Computed values

ScFeGe (P-62m) by r²SCAN -> mean Bader charge (Sc) 1.53 e, mean Bader charge (Fe) -0.07 e, mean Bader charge (Ge) -1.46 e
Mg-Au-Zn compound MgAuZn (#194) by r²SCAN -> mean Bader charge (Mg) 1.61 e, mean Bader charge (Au) -1.66 e, mean Bader charge (Zn) 0.06 e
C3H9Cl3N2Si (#14) by r2SCAN+rVV10 -> mean Bader charge (N) -1.01 e, mean Bader charge (H) 0.03 e, mean Bader charge (Si) 3.06 e, mean Bader charge (C) 0.33 e, mean Bader charge (Cl) -0.77 e
Ca2Co2Sn2C (C2/m) by r²SCAN -> mean Bader charge (Ca) 1.41 e, mean Bader charge (Co) -0.27 e, mean Bader charge (Sn) -0.57 e, mean Bader charge (C) -1.14 e
C10H5ClF2N2OS (#2) by r2SCAN+rVV10 -> mean Bader charge (C) 0.40 e, mean Bader charge (H) 0.19 e, mean Bader charge (O) -1.19 e, mean Bader charge (N) -1.32 e, mean Bader charge (S) 0.41 e, mean Bader charge (Cl) -0.20 e
calcium cobalt oxide Ca6Co5O15 (#5) by r2SCAN+U -> mean Bader charge (Ca) 1.62 e, mean Bader charge (Co) 1.54 e, mean Bader charge (O) -1.16 e
gold indium iodide AuInI4 (#82) by r2SCAN+rVV10 -> mean Bader charge (Au) 0.01 e, mean Bader charge (In) 1.13 e, mean Bader charge (I) -0.29 e
Th-Pb compound Th5Pb3 (#193) by r²SCAN -> mean Bader charge (Th) 0.99 e, mean Bader charge (Pb) -1.65 e